Simulation summary

crystal, symmetry, theory, interband ε2 (3 eV), interband ε2 (5 eV)
Pd₄SrGe, "C2/m, monoclinic", r2SCAN, 10, 4.4